First-principles data

Compound & System & Method & Remark & Formation energy, charge state +2 [eV] \\
\hline
oxygen vacancy near the a-HfO$_2$/a-InGaZn$_4$O$_7$ interface & interface 2, depth 4.0 Å into a-InGaZn$_4$O$_7$, CN(Ga) = 1, CN(Zn) = 2, Fermi energy at the a-InGaZn$_4$O$_7$ VBM, molecular O$_2$ as reference & HISS & one site in one model; includes a wider rearrangement of the stack; not converged with the cell's size; a lower structure may be missing; not checked against measurements & -2.86 \\